Simulation summary

[rev-vdW-DF2] HCOOH on CO-precovered Mo(110) (10.7 CO/nm²), supercell area of 1.12 nm²: net atoms-in-molecules (AIM) charge of the adsorbate = 0.04 e, adsorption-induced work function change = -0.38 eV, highest harmonic wavenumber of the adsorbate = 3094 cm-1
[rev-vdW-DF2] SiH3SiHSiH3* on TaSi2(10-12) (Si-terminated) with 15.7 F per nm² pre-adsorbed, supercell area of 1.53 nm² (remark: the surface itself rearranges; the layer rearranges into a lower form than its reference; the search may have missed a lower arrangement of the layer; may include a further rebuilding of the surface): net atoms-in-molecules (AIM) charge of the adsorbate = 0.37 e, adsorption-induced work function change = -0.48 eV, highest harmonic wavenumber of the adsorbate = 2212 cm-1
[rev-vdW-DF2] HI on CH3-precovered Ru(0001) (6.9 CH3/nm²), supercell area of 1.02 nm²: net atoms-in-molecules (AIM) charge of the adsorbate = -0.01 e, adsorption-induced work function change = 0.14 eV, highest harmonic wavenumber of the adsorbate = 2122 cm-1
[rev-vdW-DF2] CHCHCCHCHCHCCH adsorbate on Rh(100): net atoms-in-molecules (AIM) charge of the adsorbate = -0.78 e, work function shift on adsorption at 1 adsorbate per 1.16 nm² = -0.84 eV, highest harmonic wavenumber of the adsorbate = 3038 cm-1
[rev-vdW-DF2] SiH2 adsorbed on Si-terminated IrSi(011) (b < a < c) precovered with 10.2 F nm⁻², supercell area of 1.57 nm² (remark: the surface itself rearranges; the layer rearranges into a lower form than its reference; the layer has a lower arrangement that the search missed; the search may have missed a lower arrangement of the layer; may include a further rebuilding of the surface): net atoms-in-molecules (AIM) charge of the adsorbate = 0.89 e, adsorption-induced work function change = -0.18 eV, highest harmonic wavenumber of the adsorbate = 2193 cm-1
[rev-vdW-DF2] Co(tmeda)(C2H4)Cl adsorbed on Co(0001), tmeda: tetramethylethylenediamine (remark: a bond is so stretched that an adsorbate may be little more than its pieces; some starts fell apart, so it may be short-lived): net atoms-in-molecules (AIM) charge of the adsorbate = -0.60 e, work function shift on adsorption at 1 adsorbate per 1.33 nm² = -1.71 eV, highest harmonic wavenumber of the adsorbate = 3038 cm-1
[r²SCAN+rVV10] SiF4/Al(111), clean surface, associative (non-dissociative) adsorption at 0.91 nm⁻² (remark: some Bader basins are ill defined): net QTAIM charge of the adsorbate = -0.06 e
[r²SCAN+rVV10] CO on non-crystalline Si3N4 with surface densities of 4.3 F and 4.3 NH per nm², associative (non-dissociative) adsorption at 0.86 nm⁻² (remark: one small patch, and a learned potential made the glass; the surface is metastable, as it has a lower form; at best metastable, as a reacted form is lower in r2SCAN+rVV10): net QTAIM charge of the adsorbate = 0.00 e, VL shift upon adsorption = -0.05 eV